formula & case & functional & remark & carbon–silicon bond length in the adsorbate [Å] & silicon–hydrogen bond length in the adsorbate [Å] \\
\hline
SiH(CH3)3 adsorbed on Ir(111) precovered with 3.1 acac per nm² & 1.61 nm² cell, acac: acetylacetonate & rev-vdW-DF2 & the layer has a lower arrangement that the search missed; the search may have missed a lower arrangement of the layer & 1.88 & 1.50 \\